Calculated properties

| Crystal | System | Theory | Remark | log10 of the first-order pre-exponential factor for reaction of the adsorbed species in s⁻¹ at 250 °C | log10 of the forward rate constant from the adsorbed state (s⁻¹) at 250 °C |
|---|---|---|---|---|---|
| bare tungsten(110) | reaction Hf(MeCp)2Me(OMe) → C14H19HfO* + H* (by C-H scission; Hf(MeCp)2Me(OMe) = methoxo(methyl)bis(methylcyclopentadienyl)hafnium) at a full inhibitor layer of butylphosphonic acid (bound by BuPO3H2 → PC4H10O3* + ½ H2; 5.4 per nm²), less one molecule per cell,, 1.48 nm² cell, gas at 10 Pa | transition-state theory on r2SCAN+rVV10 | not checked against measurements; from a constrained structure, not a true saddle; the reference layer relaxed to a lower form; with estimated vibrations | 10.7 | -29.3 |
| bare ruthenium(0001) | reaction [C6H17N2Si]* + Hf(NEtMe)4 → NEtMe* + [C6H17N2Si]Hf(NEtMe)3* (Hf(NEtMe)4 = tetrakis(ethylmethylamido)hafnium) at a full inhibitor layer of bis(dimethylamino)dimethylsilane (bound by SiMe2(NMe2)2 → SiC6H17N2* + ½ H2; 1.9 per nm²), less one molecule per cell,, 1.57 nm² cell, gas at 10 Pa | transition-state theory on r2SCAN+rVV10 | not checked against measurements; from a constrained structure, not a true saddle; with estimated vibrations | 9.7 | -15.4 |